{"compound": "trigonal TiCoNiSi₆", "space_group": "P3m1", "system": "neutral Ni antisite on the Co site (Ni_{Co}), 36-atom simulation cell, with respect to the elemental phases", "method": "SevenNet-l3i5 (machine-learned potential)", "formation energy [eV]": 0.32}
{"compound": "orthorhombic strontium bromide (SrBr₂)", "space_group": "Pnma", "system": "neutral Br vacancy defect (Vac_{Br}) (3-fold site), 24-atom supercell, Br-rich conditions", "method": "MACE-MPA-0+D3(BJ) (machine-learned potential)", "formation energy [eV]": 3.68}
{"compound": "trigonal GeBiSb₃Te₇", "space_group": "P3m1", "system": "neutral Te vacancy defect (Vac_{Te}) (site 6 of 7), 36-atom simulation cell, with respect to the elemental phases", "method": "PBE", "remark": "doubtful: it includes the strain energy of another functional's geometry", "formation energy [eV]": 1.72}
{"compound": "rhombohedral ordered Mg₀.₅Zn₀.₅O", "space_group": "R-3m", "system": "neutral Mg antisite on the Zn site (Mg_{Zn}), 28-atom simulation cell, with respect to the elemental phases", "method": "revTPSS", "remark": "doubtful: it includes the strain energy of another functional's geometry", "formation energy [eV]": -2.96}
{"compound": "tetragonal potassium tetrafluoroaluminate (KAlF₄)", "space_group": "P4/mbm", "system": "neutral F self-interstitial (Fᵢ), 24-atom simulation cell, with respect to the elemental phases", "method": "SevenNet-l3i5 (machine-learned potential)", "formation energy [eV]": 0.96}
{"compound": "Mg2SSe", "space_group": "C2/m", "system": "neutral Se vacancy, under -2.4% of biaxial strain in the (11-20) plane ({110} on the underlying cubic axes), 72-atom cell, from the pure elements", "method": "PBEsol", "formation energy [eV]": 3.59}
{"compound": "trigonal lithium zirconium nitride (Li₂ZrN₂)", "space_group": "P-3m1", "system": "neutral Zr vacancy defect (Vac_{Zr}), 45-atom simulation cell, with respect to the elemental phases", "method": "MACE-MPA-0 (machine-learned potential)", "formation energy [eV]": 9.77}
{"compound": "zinc silicate phase II", "system": "neutral Si vacancy defect (Vac_{Si}), 28-atom simulation cell, with respect to the elemental phases", "method": "PET-OMat-S (machine-learned potential)", "formation energy [eV]": 14.20}
{"compound": "rhombohedral ordered Ba₀.₅Sr₀.₅TiO₃", "space_group": "R3m", "system": "neutral Ti vacancy defect (Vac_{Ti}) (site 2 of 2), 30-atom simulation cell, with respect to the elemental phases", "method": "PBE", "remark": "doubtful", "formation energy [eV]": 13.97}
{"compound": "hexagonal TaMoN₂", "space_group": "P-6m2", "system": "neutral Ta antisite on the Mo site (Ta_{Mo}), 36-atom simulation cell, with respect to the elemental phases", "method": "PBEsol", "formation energy [eV]": -1.96}
{"compound": "H₂P₂ZrO₆", "system": "neutral P vacancy defect (Vac_{P}) in a sheet, 33-atom simulation cell, with respect to the elemental phases", "method": "MACE-MPA-0 (machine-learned potential)", "formation energy [eV]": 7.42}
{"compound": "ZB gallium arsenide", "system": "neutral interstitial Li atom (Liᵢ), 32-atom supercell, Ga-rich conditions", "method": "PBEsol", "remark": "doubtful", "formation energy [eV]": 0.25}
{"compound": "tetragonal BaAl₄", "space_group": "I4/mmm", "system": "neutral Al vacancy defect (Vac_{Al}) (5-fold site), 45-atom supercell, Al-rich conditions", "method": "PET-OMAD-S (machine-learned potential)", "formation energy [eV]": 1.09}
{"compound": "trigonal Si₂CGe", "space_group": "P3m1", "system": "neutral interstitial Li atom (Liᵢ), 32-atom simulation cell, with respect to the elemental phases", "method": "r2SCAN", "remark": "doubtful: it includes the strain energy of another functional's geometry", "formation energy [eV]": 1.26}
{"compound": "Ga3PAs2", "space_group": "P3m1", "system": "neutral Ga-on-As antisite (site 1 of 2), under +0.5% of biaxial strain in the (0001) plane ({111} on the underlying cubic axes), 24-atom cell, from the pure elements", "method": "PBEsol", "remark": "doubtful: it includes the strain energy of another functional's geometry", "formation energy [eV]": 1.61}
{"compound": "Pb3Sn2S5", "space_group": "C2/m", "system": "neutral Pb vacancy (site 2 of 2), 30-atom cell, from the pure elements", "method": "rSCAN", "remark": "doubtful: it includes the strain energy of another functional's geometry", "formation energy [eV]": 1.11}
{"compound": "trigonal TiSnS₂Se₂", "space_group": "P3m1", "system": "neutral Se vacancy defect (Vac_{Se}) (next to 3 Ti), 24-atom simulation cell, with respect to the elemental phases", "method": "r2SCAN+D3(BJ)", "formation energy [eV]": 2.28}
{"compound": "trigonal tin nitride (Sn₃N₄)", "space_group": "P31c", "system": "neutral Sn vacancy defect (Vac_{Sn}) (site 1 of 2), 28-atom supercell, N-rich conditions", "method": "PBEsol", "formation energy [eV]": 9.05}
{"compound": "orthorhombic Hf₂ZrSnO₈", "space_group": "Fmm2", "system": "neutral Zr antisite on the Hf site (Zr_{Hf}), 24-atom simulation cell, with respect to the elemental phases", "method": "LDA", "remark": "doubtful: it includes the strain energy of another functional's geometry", "formation energy [eV]": -0.03}
{"compound": "tetragonal Ti₅SiN₈", "space_group": "I-4", "system": "neutral interstitial H atom (Hᵢ), 28-atom simulation cell, with respect to the elemental phases", "method": "r2SCAN", "formation energy [eV]": 0.30}
{"compound": "Al4AsSb2P", "space_group": "Pm", "system": "neutral As-on-P antisite, 32-atom cell, from the pure elements", "method": "PBE", "formation energy [eV]": 0.07}
{"compound": "L12 Pd₃Fe", "space_group": "Pm-3m", "system": "neutral Pd vacancy defect (Vac_{Pd}), 32-atom supercell, Pd-rich conditions", "method": "r2SCAN", "remark": "doubtful: it includes the strain energy of another functional's geometry", "formation energy [eV]": 1.34}
{"compound": "trigonal Ga₂AlAs₃", "space_group": "P3m1", "system": "neutral Ga antisite on the As site (Ga_{As}) (next to 1 Al and 3 Ga), 54-atom simulation cell, with respect to the elemental phases", "method": "SevenNet-l3i5 (machine-learned potential)", "formation energy [eV]": 1.62}
{"compound": "tetragonal silica (SiO₂)", "space_group": "I-4m2", "system": "neutral O vacancy defect (Vac_{O}) (site 2 of 3), 30-atom supercell, O-rich conditions", "method": "RPBE", "remark": "doubtful: it includes the strain energy of another functional's geometry", "formation energy [eV]": 4.77}
{"compound": "monoclinic Si₅C₃Ge₂", "space_group": "Cm", "system": "neutral C vacancy defect (Vac_{C}) (site 3 of 3), 30-atom simulation cell, with respect to the elemental phases", "method": "r2SCAN", "remark": "doubtful", "formation energy [eV]": -0.88}
{"compound": "monoclinic Al₃PAs₂", "space_group": "Cm", "system": "neutral Al vacancy defect (Vac_{Al}) (site 4 of 6), 36-atom simulation cell, with respect to the elemental phases", "method": "PBE+D3", "remark": "doubtful: it includes the strain energy of another functional's geometry", "formation energy [eV]": 4.41}
{"compound": "trigonal ordered GaTe₀.₃₇₅Se₀.₃₇₅S₀.₂₅", "space_group": "P3m1", "system": "neutral Se vacancy defect (Vac_{Se}) (site 2 of 3), 48-atom simulation cell, with respect to the elemental phases", "method": "PET-OMat-S+D3(BJ) (machine-learned potential)", "formation energy [eV]": 3.01}
{"compound": "hexagonal NbVN₂", "space_group": "P-6", "system": "neutral vanadium vacancy defect (Va_{V}) (site 3 of 3), 36-atom simulation cell, with respect to the elemental phases", "method": "PBEsol", "formation energy [eV]": 4.82}
{"compound": "wurtzite zinc sulphide", "space_group": "P6₃mc", "system": "neutral Zn vacancy defect (Vac_{Zn}), biaxially strained by -0.5% in the (0001) plane, supercell of 36 atoms, zinc-rich", "method": "PET-OMat-S (machine-learned potential)", "formation energy [eV]": 4.04}
{"compound": "monoclinic YScTa₂O₈", "space_group": "P2", "system": "neutral Ta vacancy defect (Vac_{Ta}) (site 2 of 2), 24-atom simulation cell, with respect to the elemental phases", "method": "PBE", "remark": "doubtful: it includes the strain energy of another functional's geometry", "formation energy [eV]": 17.29}
{"compound": "orthorhombic Hf₃P₂", "space_group": "Pnma", "system": "neutral interstitial O atom (Oᵢ), 40-atom supercell, Hf-rich conditions", "method": "PBEsol", "remark": "doubtful", "formation energy [eV]": -4.27}
{"compound": "Mg5CdO6", "space_group": "C2/m", "system": "neutral O vacancy (next to 6 Mg), 36-atom cell, from the pure elements", "method": "PBE", "formation energy [eV]": 6.50}